Calculated properties

Hf2Ti2O in P4/mmm (on the lattice of Hf2Zr2O) was studied in DFT (PBEsol) (remark: without LO-TO splitting), where its top zone-centre optical mode equals 432 cm⁻¹. Within DFT (PBEsol), SrGeN₂ in I-42d (remark: without LO-TO splitting) is found to have a top zone-centre optical mode of 759 cm⁻¹. Within DFT (PBEsol), Ga₃InP₃Sb in P3m1 (remark: without LO-TO splitting) is found to have a top zone-centre optical mode of 361 cm⁻¹. Within rVV10, GaInSe₂ in R3m (remark: without LO-TO splitting) is found to have a top zone-centre optical mode of 273 cm⁻¹.